Compound	System	Theory	Remark	Result
amorphous InGaZnO4 of low density (5.24 g/cm³)	Ga atom (bonded to 4 O; 3.84 Å from the defect) at interstitial H (charge -1; as a hydroxyl; nearest metals Zn at 2.5 Å, In at 2.7 Å, In at 2.7 Å, Zn at 3.1 Å and In at 3.3 Å)	LAK on r2SCAN geometries	such values missed their lab check; a learned potential made the glass; it may ionize in a larger cell; metals trap two of the electrons, and in HSE06 such forms are almost never as stable as charge +1; includes a lasting rearrangement of the glass	quadrupole coupling C_Q of ⁷¹Ga 15.4 MHz
amorphous ternary oxide containing indium and gallium in a mole ratio of 3 to 1	Ga atom (bonded to 4 O; 2.46 Å from the defect) at interstitial H (charge -1; as a hydroxyl; nearest metals Ga at 2.5 Å, Ga at 2.5 Å, In at 2.5 Å, In at 2.6 Å and In at 2.7 Å)	HSE06 on r2SCAN geometries	such values missed their lab check; a learned potential made the glass; metals trap two of the electrons, and in HSE06 such forms are almost never as stable as charge +1; the sign means little, as η is near 1	quadrupole coupling C_Q of ⁷¹Ga -14.6 MHz
amorphous In-Ga-Zn oxide (In:Ga:Zn = 1:3:2)	Ga atom (bonded to 4 O; 4.00 Å from the defect) at an O vacancy holding two H (charge 0; as two H on metals; the missing O was bonded to 2 Ga and 1 Zn; nearest metals Ga at 1.9 Å, Ga at 2.0 Å, Zn at 2.2 Å, Ga at 3.1 Å and Ga at 3.2 Å)	HSE06 on r2SCAN geometries	such values missed their lab check; a learned potential made the glass	quadrupole coupling C_Q of ⁷¹Ga -13.8 MHz
amorphous In-Ga-Zn oxide (In:Ga:Zn = 1:4:1)	Ga atom (bonded to 5 O; 3.46 Å from the defect) at an O vacancy holding one H (charge -1; as H on metal; the missing O was bonded to 1 In and 2 Ga; nearest metals Ga at 1.7 Å, In at 1.8 Å, Ga at 2.3 Å, Ga at 3.2 Å and Ga at 3.3 Å)	HSE06 on r2SCAN geometries	such values missed their lab check; a learned potential made the glass; metals trap two of the electrons, and in HSE06 such forms are almost never as stable as charge +1	quadrupole coupling C_Q of ⁷¹Ga -18.5 MHz
amorphous ternary oxide containing indium and gallium in a mole ratio of 1 to 2	Ga atom (neighbours O at 1.86, 1.87, 1.88 and 1.89 Å; nearest metal Ga at 2.91 Å; 2.47 Å from the defect) at interstitial H (charge +1; as a hydroxyl; nearest metals Ga at 2.5 Å, In at 2.6 Å, In at 2.6 Å, In at 2.9 Å and In at 2.9 Å)	r2SCAN meta-GGA	such values missed their lab check; a learned potential made the glass; includes a lasting rearrangement of the glass	quadrupole coupling C_Q of ⁷¹Ga -6.8 MHz; field-gradient asymmetry η 0.54
a-In–Ga–Zn–O with cation ratio In:Ga:Zn = 3:1:2	Ga atom (bonded to 5 O; 3.15 Å from the defect) at an O vacancy (charge +2; the missing O was bonded to 2 In and 1 Ga; nearest metals Ga at 2.4 Å, In at 2.6 Å, Ga at 3.2 Å, In at 3.3 Å and Zn at 3.4 Å)	LAK on r2SCAN geometries	such values missed their lab check; a learned potential made the glass	quadrupole coupling C_Q of ⁷¹Ga 20.6 MHz
a-In–Ga–Zn–O with cation ratio In:Ga:Zn = 2:1:2	Ga atom (bonded to 4 O; 3.51 Å from the defect) at an O vacancy (charge 0; the missing O was bonded to 3 In and 1 Ga; nearest metals Ga at 1.6 Å, In at 1.9 Å, In at 2.4 Å, In at 2.4 Å and Ga at 3.5 Å)	LAK on r2SCAN geometries	such values missed their lab check; a learned potential made the glass; the sign means little, as η is near 1	quadrupole coupling C_Q of ⁷¹Ga 23.0 MHz
amorphous ternary oxide containing indium and gallium in a mole ratio of 1 to 1	Ga atom (bonded to 5 O at 1.88 to 2.04 Å) (the higher in coupling of 2 such), melt-quench model no. 3, without defects	r2SCAN with semicore states	such values missed their lab check; a learned potential made the glass	quadrupole coupling C_Q of ⁷¹Ga 15.9 MHz
amorphous In-Ga-Zn oxide (In:Ga:Zn = 3:2:1)	Ga atom (bonded to 4 O at 1.84 to 1.90 Å) (the higher in coupling of 2 such), defect-free, quenched sample 2	LAK on r2SCAN geometries	such values missed their lab check; a learned potential made the glass	quadrupole coupling C_Q of ⁷¹Ga 23.5 MHz
amorphous ternary oxide containing gallium and zinc in a mole ratio of 2 to 1	Ga atom (bonded to 4 O at 1.83 to 1.90 Å), melt-quench model no. 2, without defects	r2SCAN meta-GGA	such values missed their lab check; a learned potential made the glass	quadrupole coupling C_Q of ⁷¹Ga -15.0 MHz; field-gradient asymmetry η 0.47
a-In–Ga–Zn–O with cation ratio In:Ga:Zn = 2:3:1	Ga atom (bonded to 4 O at 1.80 to 1.90 Å) (the higher in coupling of 2 such), melt-quench model no. 1, without defects	LAK on r2SCAN geometries	such values missed their lab check; a learned potential made the glass	quadrupole coupling C_Q of ⁷¹Ga -17.7 MHz
amorphous In-Ga-Zn oxide (In:Ga:Zn = 2:1:1)	Ga atom (bonded to 4 O at 1.81 to 1.89 Å), defect-free, quenched sample 6	r2SCAN meta-GGA	such values missed their lab check; a learned potential made the glass	quadrupole coupling C_Q of ⁷¹Ga 20.7 MHz; field-gradient asymmetry η 0.73
amorphous ternary oxide containing gallium and zinc in a mole ratio of 1 to 1	Ga atom (bonded to 4 O at 1.81 to 1.89 Å), melt-quench model no. 2, without defects	HSE06 on r2SCAN geometries	such values missed their lab check; a learned potential made the glass	quadrupole coupling C_Q of ⁷¹Ga 18.8 MHz
amorphous Ga2O3	Ga atom (bonded to 5 O; to 6 O without the defect; 2.26 Å from the defect) at an O vacancy holding one H (charge -1; as H on metal; the missing O was bonded to 4 Ga; nearest metals Ga at 1.9 Å, Ga at 2.1 Å, Ga at 2.2 Å, Ga at 2.3 Å and Ga at 3.2 Å)	HSE06 on r2SCAN geometries	such values missed their lab check; a learned potential made the glass; metals trap two of the electrons, and in HSE06 such forms are almost never as stable as charge +1	quadrupole coupling C_Q of ⁷¹Ga -20.2 MHz
amorphous Ga-Zn oxide (Ga:Zn = 5:1)	Ga atom (bonded to 4 O at 1.81 to 1.94 Å), defect-free, quenched sample 1	r2SCAN meta-GGA	such values missed their lab check; a learned potential made the glass	quadrupole coupling C_Q of ⁷¹Ga -20.0 MHz; field-gradient asymmetry η 0.80